Calculations on an H interstitial in amorphous In-Ga-Sn-Zn-O with atomic ratio In:Ga:Sn:Zn = 2:1:1:2 (145-atom sample no. 4) with DFT (r2SCAN) (remark: a learned potential made the glass; not checked against measurements) yield an E_mean over all O sites − E_min (lowest found), charge state +1 of 0.99 eV and a SD of the energy over all O sites, q = +1 of 0.44 eV.